Simulation summary

Q: What does r²SCAN give for Ca₃InH₂ (Cmcm, orthorhombic)?
A: The plasma frequency ω_p is 2.05 eV, the v_F,rms is 3.20 ×10⁵ m/s, the product of resistivity and mean free path is 41.5 ×10⁻¹⁶ Ω m², the lowest free-carrier plasma energy is 1.38 eV, the max. plasma freq. is 2.82 eV and the ρλ along the most favorable axis is 23.7 ×10⁻¹⁶ Ω m².

Task: estimate the r²SCAN result for Y3Mg3Zn8 (Immm).
Answer: plasma frequency ω_p 4.01 eV, v_F,rms 4.90 ×10⁵ m/s, product of resistivity and mean free path 16.3 ×10⁻¹⁶ Ω m², lowest free-carrier plasma energy 3.34 eV, max. plasma freq. 5.00 eV and ρλ along the most favorable axis 11.4 ×10⁻¹⁶ Ω m²

Task: estimate the r²SCAN result for Fe₃Ni₂ (R3̄m, rhombohedral).
Answer: plasma frequency ω_p 6.64 eV, v_F,rms 4.31 ×10⁵ m/s, product of resistivity and mean free path 6.80 ×10⁻¹⁶ Ω m², lowest free-carrier plasma energy 5.89 eV, max. plasma freq. 6.99 eV and ρλ along the most favorable axis 5.77 ×10⁻¹⁶ Ω m²

Task: estimate the r²SCAN result for Cs₄Ag₃SrF₁₂ (Im3̄m, cubic).
Answer: plasma frequency ω_p 1.47 eV, v_F,rms 3.52 ×10⁵ m/s, product of resistivity and mean free path 88.8 ×10⁻¹⁶ Ω m² and spin polarization of the current -99 %